Task: estimate the r2SCAN+D3(BJ) result for C12Cl8N4S2 (space group C2/m).
Answer: energy of formation 0.23 eV per atom

Q: What does DFT (PBEsol) give for V6NiPd (space group Pm-3)?
A: The energy of formation is -0.15 eV per atom.

Q: What does MACE-MPA-0 (machine-learned potential) give for Sb8O8Te3S (space group P4/mmm)?
A: The energy of formation is -0.89 eV per atom.

Q: What does r2SCAN+D3(BJ) give for NOBr (space group Pnma)?
A: The energy of formation is -0.03 eV per atom.

Q: What does DFT (r2SCAN) give for Ga2B2N3Sb (space group R3m)?
A: The energy of formation is -0.07 eV per atom.

Task: estimate the DFT (r2SCAN) result for Ba2MgHgAs4 (space group I-4m2).
Answer: energy of formation -0.82 eV per atom

Q: What does rev-vdW-DF2 give for GeBi4STe6 (space group P-3m1)?
A: The energy of formation is -0.25 eV per atom.

Task: estimate the DFT (r2SCAN) result for La4Au3Pb (space group Pmm2).
Answer: energy of formation -0.84 eV per atom

Task: estimate the r2SCAN+D3(BJ) result for WMo2Se4Te2 (space group P-6m2).
Answer: energy of formation -0.49 eV per atom

Q: What does DFT (PBEsol) give for MnCo3Ga4 (space group P4/mmm)?
A: The energy of formation is -0.28 eV per atom.

Task: estimate the PET-OMAD-S (machine-learned potential) result for K2CdSnI6 (space group R3).
Answer: energy of formation -1.02 eV per atom

Q: What does DFT (r2SCAN) give for alpha-Sr2VO4 (space group I4/mmm)?
A: The energy of formation is -3.08 eV per atom.

Q: What does SevenNet-l3i5 (machine-learned potential) give for InAl5AsSb5 (space group P3m1)?
A: The energy of formation is -0.20 eV per atom.

Task: estimate the PET-MAD-S 1.6 (machine-learned potential) result for Cs2MgSnTe4 (space group I-42m).
Answer: energy of formation -0.97 eV per atom

Task: estimate the PET-OMat-S (machine-learned potential) result for Tl2PdHg2Cl8 (space group C2/m) (remark: doubtful: it includes the strain energy of another functional's geometry).
Answer: energy of formation -0.88 eV per atom

Task: estimate the DFT (LDA) result for CuFeBi (space group P4/nmm) (remark: doubtful: it includes the strain energy of another functional's geometry).
Answer: energy of formation 0.28 eV per atom

Q: What does PET-OMat-S (machine-learned potential) give for Re3Pt12Ni (space group P4/mmm)?
A: The energy of formation is 0.02 eV per atom.

Q: What does DFT (r2SCAN) give for LaAg5Se4 (space group C2/m)?
A: The energy of formation is -0.64 eV per atom.

Q: What does WC give for RhGa2Al6 (space group P-62m)?
A: The energy of formation is -0.27 eV per atom.

Q: What does DFT (r2SCAN) give for Mg2Pb3SSe4 (space group R3m)?
A: The energy of formation is -0.84 eV per atom.

Q: What does DFT (PBEsol) give for Au2AsPO8 (space group P-4)?
A: The energy of formation is -1.02 eV per atom.

Q: What does DFT (PBEsol) give for Pb5HgSe3Te3 (space group P3m1)?
A: The energy of formation is -0.37 eV per atom.

Task: estimate the DFT (PBEsol) result for Sc5Co4Si (space group P4/mmm).
Answer: energy of formation -0.42 eV per atom

Task: estimate the SevenNet-0 (machine-learned potential) result for YMnCuSb2 (space group I-4m2) (remark: not the ground state).
Answer: energy of formation -0.35 eV per atom

Task: estimate the hybrid DFT (HSE06) result for PbCdSn2S4 (space group P2/m).
Answer: energy of formation -0.42 eV per atom

Task: estimate the vdW-DF2 result for Ca4ZnCu5Sn2 (space group Amm2) (remark: doubtful: it includes the strain energy of another functional's geometry).
Answer: energy of formation -0.29 eV per atom

Q: What does r2SCAN-L give for Pt5Ni2Si2Ge2 (space group P3m1) (remark: doubtful: it includes the strain energy of another functional's geometry)?
A: The energy of formation is -0.35 eV per atom.

Task: estimate the r2SCAN+SOC result for Ga3AlPSb3 (space group Pmm2).
Answer: energy of formation -0.29 eV per atom

Q: What does PET-OMat-S (machine-learned potential) give for Ni2AuCuIn8 (space group P422)?
A: The energy of formation is -0.10 eV per atom.

Q: What does DFT (r2SCAN) give for K2NaTa3O9 (space group P-3m1)?
A: The energy of formation is -2.94 eV per atom.

Q: What does MACE-MPA-0 (machine-learned potential) give for Ta5Mn4Ir (space group P4/mmm)?
A: The energy of formation is -0.31 eV per atom.

Q: What does MACE-MPA-0 (machine-learned potential) give for InAl4As4Sb (space group R3m)?
A: The energy of formation is -0.34 eV per atom.